Relaxed structures from a DFT study of Si3Ge (P-4m2) with Tl on 1.04% of the Si sites (3.8×10²⁰ cm⁻³); ordered alloy, periodic array of neutral dopants, site beside 2 Si and 2 Ge, at the undoped r2SCAN lattice

They can include metastable forms, forms that only their symmetry keeps from distorting, and reference structures, such as a clean host or a free molecule. Many lattices were held, and may come from another functional.

A doped cell (32 Ge, 95 Si and 1 Tl atoms), relaxed in r2SCAN on the undoped crystal's lattice:
128
Lattice="7.7711 7.7711 10.9852 7.7711 -7.7711 -10.9852 -7.7711 7.7711 -10.9852" pbc="T T T"
Si 1.943 -0.144 -17.791
Ge 3.897 -0.024 -16.455
Si 3.897 -1.953 -15.06
Si 0.005 1.943 -15.081
Si 3.88 1.943 -15.081
Si 1.943 -1.944 -13.731
Si -1.939 1.943 -13.735
Si 1.943 1.943 -13.732
Si 5.818 -3.874 -12.403
Si 1.943 0 -12.388
Si 5.828 0.001 -12.389
Si -1.942 3.884 -12.389
Si 1.943 3.886 -12.388
Si 5.828 3.884 -12.389
Ge 3.885 -3.886 -10.985
Ge 7.747 -3.874 -11.008
Ge 0 0 -10.986
Ge 3.885 0 -10.986
Ge 7.77 -0.003 -10.984
Ge -3.884 3.888 -10.984
Ge 0 3.886 -10.986
Ge 3.885 3.886 -10.986
Ge 7.77 3.888 -10.984
Si 7.627 -5.828 -9.672
Si 3.885 -1.943 -9.583
Si 7.771 -1.947 -9.579
Si 0 1.943 -9.583
Si 3.886 1.943 -9.583
Si 7.77 1.943 -9.584
Si -3.886 5.832 -9.579
Si 0 5.828 -9.583
Si 3.885 5.828 -9.583
Si 7.771 5.832 -9.579
Si 1.943 -1.943 -8.239
Si 5.828 -1.942 -8.239
Si 9.714 -1.901 -8.229
Si -1.943 1.943 -8.238
Si 1.943 1.943 -8.239
Si 5.828 1.943 -8.238
Si -1.942 5.828 -8.239
Si 1.943 5.828 -8.239
Si 5.828 5.828 -8.239
Si 9.714 5.786 -8.229
Si 1.943 9.714 -8.236
Si 5.832 -3.886 -6.898
Si 1.943 0 -6.895
Si 5.828 0 -6.894
Si 9.714 0.026 -6.897
Si -1.943 3.885 -6.894
Si 1.943 3.886 -6.895
Si 5.828 3.885 -6.894
Si 9.714 3.86 -6.897
Si -1.947 7.771 -6.898
Si 1.943 7.77 -6.894
Si 5.832 7.771 -6.898
Si 9.714 -3.742 -6.805
Ge 3.888 -3.884 -5.494
Ge 7.76 -3.862 -5.47
Ge 11.668 -3.862 -5.47
Ge 0 0 -5.492
Ge 3.886 0 -5.492
Ge 7.772 0 -5.492
Ge -3.886 3.885 -5.492
Ge 0 3.885 -5.492
Ge 3.886 3.885 -5.492
Ge 7.772 3.885 -5.492
Ge 7.76 7.747 -5.47
Ge -0.003 7.77 -5.494
Ge 3.888 7.77 -5.494
Si 3.884 -1.942 -4.089
Si 7.76 -1.932 -4.074
Si 11.668 -1.932 -4.074
Si 0 1.943 -4.09
Si 3.886 1.943 -4.09
Si 7.77 1.943 -4.091
Si 11.658 1.943 -4.091
Si 0.001 5.828 -4.089
Si 3.884 5.828 -4.089
Si 7.76 5.818 -4.074
Si -0.001 9.714 -4.091
Si 3.887 9.714 -4.091
Si -1.947 9.714 -2.75
Si 1.943 -1.939 -2.743
Si 5.827 -1.944 -2.746
Si 9.714 -1.942 -2.746
Si -1.944 1.943 -2.747
Si 1.943 1.943 -2.746
Si 5.829 1.943 -2.747
Si 9.714 1.943 -2.746
Si -1.941 5.83 -2.746
Si 1.943 5.824 -2.743
Si 5.827 5.83 -2.746
Si 1.943 9.714 -2.746
Si 1.943 0.005 -1.397
Si 5.839 -0.011 -1.418
Si 9.714 -0.001 -1.401
Si 13.589 -0.011 -1.418
Si 1.943 3.88 -1.397
Si 5.839 3.897 -1.418
Si 9.714 3.887 -1.401
Si 1.943 7.77 -1.401
Si 5.829 7.772 -1.403
Si 1.943 11.658 -1.401
Ge 3.909 -0.011 -0.023
Ge 7.771 0.001 0
Ge 11.657 0.001 0
Ge 15.519 -0.011 -0.023
Ge 3.909 3.897 -0.023
Ge 7.771 3.885 0
Ge 3.887 7.768 0.001
Si 4.029 1.943 1.313
Si 7.797 1.943 1.404
Si 11.631 1.943 1.404
Si 3.885 5.824 1.406
Si 7.771 5.828 1.402
Si 3.886 9.714 1.401
Tl 1.943 1.943 2.746
Si 5.87 1.943 2.736
Si 13.557 1.943 2.736
Si 5.829 5.829 2.746
Si 1.943 9.714 2.743
Si 5.824 3.885 4.087
Si 9.714 3.886 4.091
Si 5.828 7.771 4.091
Ge 7.768 3.887 5.491
Ge 3.885 7.771 5.493
Si 7.772 5.829 6.896
Si 5.83 5.827 8.239

A doped cell (32 Ge, 95 Si and 1 Tl atoms), relaxed in r2SCAN on the undoped crystal's lattice:
128
Lattice="7.7711 7.7711 10.9852 7.7711 -7.7711 -10.9852 -7.7711 7.7711 -10.9852" pbc="T T T"
Si 1.973 -0.008 -17.854
Ge 0 0.009 -16.488
Ge 3.897 -0.013 -16.457
Ge -3.897 3.898 -16.457
Ge 0 3.876 -16.488
Ge 3.897 3.898 -16.457
Si 3.885 -1.945 -15.071
Si 0 1.943 -15.074
Si 3.888 1.943 -15.071
Si 5.817 -1.935 -13.745
Si -1.943 1.943 -13.731
Si 1.943 1.943 -13.731
Si 5.829 1.943 -13.727
Si 5.815 -3.868 -12.414
Si 1.942 0 -12.388
Si 5.828 -0.002 -12.385
Si -1.942 3.885 -12.388
Si 1.942 3.885 -12.388
Si 5.828 3.887 -12.385
Ge 3.889 -3.888 -10.984
Ge 0 -0.001 -10.984
Ge 3.884 -0.001 -10.985
Ge 7.771 0.016 -10.983
Ge -3.884 3.886 -10.985
Ge 0 3.887 -10.984
Ge 3.884 3.886 -10.985
Ge 7.771 3.87 -10.983
Si 3.884 -1.945 -9.584
Si 7.771 -1.928 -9.592
Si 0 1.943 -9.582
Si 3.885 1.943 -9.583
Si 7.771 1.943 -9.577
Si -3.884 5.83 -9.584
Si 0 5.83 -9.582
Si 3.884 5.83 -9.584
Si 7.771 5.813 -9.592
Tl 7.771 -5.828 -9.528
Si 5.827 -1.952 -8.243
Si -1.943 1.943 -8.238
Si 1.943 1.943 -8.238
Si 5.827 1.943 -8.238
Si -5.827 5.838 -8.243
Si -1.942 5.83 -8.238
Si 1.942 5.83 -8.238
Si 5.827 5.838 -8.243
Si -5.664 9.714 -8.14
Si 5.664 9.714 -8.14
Si 5.798 -3.878 -6.869
Si 9.744 -3.878 -6.869
Si 1.943 -0.001 -6.896
Si 5.829 -0.006 -6.899
Si 9.713 -0.006 -6.899
Si -1.943 3.887 -6.896
Si 1.943 3.887 -6.896
Si 5.829 3.891 -6.899
Si 9.713 3.891 -6.899
Si -1.943 7.771 -6.892
Si 1.943 7.771 -6.892
Si 5.798 7.763 -6.869
Ge 0 -0.001 -5.495
Ge 3.888 -0.002 -5.494
Ge 7.771 -0.003 -5.495
Ge -3.888 3.888 -5.494
Ge 0 3.887 -5.495
Ge 3.888 3.888 -5.494
Ge 7.771 3.888 -5.495
Ge 0 7.769 -5.491
Ge 3.874 7.758 -5.472
Si 3.886 -1.94 -4.086
Si 7.771 -1.95 -4.096
Si 11.656 -1.94 -4.086
Si 0 1.943 -4.094
Si 3.886 1.943 -4.094
Si 7.771 1.943 -4.092
Si 11.656 1.943 -4.094
Si 0 5.827 -4.088
Si 3.886 5.826 -4.086
Si 7.771 5.835 -4.096
Si 0 9.714 -4.087
Si 3.883 9.714 -4.086
Si 1.954 -1.951 -2.76
Si 13.588 -1.951 -2.76
Si -1.942 1.943 -2.752
Si 1.942 1.943 -2.752
Si 1.954 5.836 -2.76
Si 5.831 -1.943 -2.747
Si 9.711 -1.943 -2.747
Si 5.827 1.943 -2.748
Si 9.715 1.943 -2.748
Si 5.831 5.829 -2.747
Si 9.711 5.829 -2.747
Si 1.942 9.714 -2.742
Si 1.956 -0.018 -1.429
Si 5.827 -0.001 -1.402
Si 9.715 0 -1.402
Si 13.586 -0.018 -1.429
Si 1.956 3.903 -1.429
Si 5.827 3.886 -1.402
Si 9.715 3.886 -1.402
Si 1.943 7.769 -1.4
Si 5.829 7.771 -1.402
Si 1.943 11.658 -1.4
Ge 0 4.006 -0.11
Ge 0 15.421 -0.11
Ge 3.882 0.002 0.001
Ge 7.771 0.002 -0.001
Ge 11.66 0.002 0.001
Ge 3.882 3.883 0.001
Ge 7.771 3.884 -0.001
Ge 3.887 7.77 0
Si 3.935 1.943 1.41
Si 7.771 1.943 1.403
Si 11.607 1.943 1.41
Si 3.887 5.826 1.401
Si 7.771 5.826 1.403
Si 3.886 9.714 1.402
Si 5.855 1.943 2.747
Si 9.687 1.943 2.747
Si 1.944 5.819 2.742
Si 5.829 5.827 2.747
Si 9.713 5.827 2.747
Si 1.944 9.714 2.747
Si 5.828 3.885 4.094
Si 9.714 3.885 4.094
Si 5.828 7.77 4.09
Ge 7.771 3.887 5.494
Ge 3.884 7.769 5.491
Si 7.771 5.83 6.897
